- LiSe2 (P2_1/c, No. 14): HSE06 ρ_calc 3.743 g cm⁻³, avg. NN distance r_NN 2.371 Å, unit-cell parameter a 6.304 Å, unit cell dimension b 6.536 Å, c lattice constant 9.298 Å, lattice angle β of the conventional cell 130.2 °
- NiRuSc2 (P4/mmm, No. 123): r2SCAN+rVV10 density of states N(E) averaged over approximately E_F ± 0.2 eV 0.380 states/eV per atom
- Ga2NP (R3m, No. 160), +3% biaxial strain parallel to (0001), zero out-of-plane strain: HSE06 calculated band gap E_g 0.0 eV
- CuAu2Pt3 (P-3m1, No. 164): PBEsol density of states N(E) averaged over approximately E_F ± 0.2 eV 0.553 states/eV per atom, modulus of rigidity (Hill average) 58.09 GPa, Young's modulus E in the Hill approximation 160.7 GPa, C11 362.0 GPa, C12 179.4 GPa, C13 169.8 GPa
- Ga3NiY3Si2 (P-62m, No. 189): HSE06 lowest zone-center optical phonon frequency (negative if imaginary) 112.5 cm^-1
- MgGa2GeN4 (I-42m), -1.5% uniaxial strain along [001]: r2SCAN (remark: without LO-TO splitting) highest-frequency Γ mode without LO–TO splitting 731 cm^-1
- Ti3TaC2N2 (P3m1, No. 156): PBEsol lowest zone-center optical phonon frequency (negative if imaginary) 95.44 cm^-1, phonon-limited basal-plane resistivity at 300 K 33.12 micro-ohm cm, c-axis ρ_e-ph at 300 K 30.23 micro-ohm cm, electron-phonon mass enhancement parameter λ 0.440, electron mean free path at 300 K 5.103 nm
- CuMo2C (P6_3/mmc, No. 194): SevenNet-l3i5 (machine-learned potential) lowest zone-center optical phonon frequency (negative if imaginary) 56.23 cm^-1
- ordered Sc0.75In0.25N (Pm-3m, No. 221), 2.5 GPa: MGGAC calculated direct gap E_g,dir 1.368 eV
- CdPb5Se6 (C2/m, No. 12): PBEsol ΔE_f -0.5 eV atom⁻¹
- Ti4Fe (I4/m), at 6 GPa: PBEsol (remark: without LO-TO splitting) highest-frequency Γ mode without LO–TO splitting 302 cm^-1
- Ga2CdO4 spinel: r2SCAN lowest zone-center optical phonon frequency (negative if imaginary) 132.9 cm^-1